DFT results

rev-vdW-DF2 run on reaction Ru(CH2CHCHCH2)(PhEt)(g) + 12 HCOOH(g) → Ru(s) + 24 CO(g) + 20 H2(g), PhEt: ethylbenzene (remark: this method missed its lab check, putting depositions too far uphill) finished: electronic reaction energy = 29.35 eV, reaction free energy with each gas at 1 bar (200 °C) = 3.63 eV, reaction free energy with each gas at 1 bar (300 °C) = -0.65 eV, reaction free energy with each gas at 1 bar (400 °C) = -4.96 eV
RPBE//rev-vdW-DF2 run on deposition of solid Mo from gaseous MoCl4 and CH3CH2OH by MoCl4 + 2 CH3CH2OH → Mo + 2 CH3CHO + 4 HCl, with all other species gaseous (remark: this method missed its lab check, putting depositions too far uphill) finished: electronic reaction energy = 2.24 eV, reaction free energy with each gas at 1 bar (200 °C) = -0.15 eV, reaction free energy with each gas at 1 bar (300 °C) = -0.54 eV, reaction free energy with each gas at 1 bar (400 °C) = -0.94 eV